First-principles data

At the r²SCAN shifted to the HSE06 gap level, Li5AlCl8 (#65) shows a n_∞ of 1.71, an electronic dielectric constant of 2.91, a refractive index at 589 nm of 1.72, a long-wavelength refractive-index anisotropy of 0.007, a birefringence value (Δn) at λ = 589 nm of 0.008 and an Abbe number of 53.

According to DFT (r2SCAN), Mg3Pd12Au (#123) has an absorption cross section per particle volume (C_abs/V) for a small sphere immersed in water, 400 to 700 nm of 19 μm²/μm³ and an absorption cross section per particle volume (C_abs/V) for a small sphere immersed in water, 700 to 1350 nm of 4.3 μm²/μm³.

At the DFT (r2SCAN) level, Rh9Ir2Pt (#123) shows a shortest Rh–Ir bond length of 2.66 angstrom, a shortest Rh–Rh bond length of 2.69 angstrom and a shortest Rh–Pt bond length of 2.70 angstrom.

According to DFT (r2SCAN), ThCr2Si2-type TlCo2Se2 (#139) has an average Tl Bader charge of 0.58 e, an average Co Bader charge of 0.52 e and an average Se Bader charge of -0.81 e.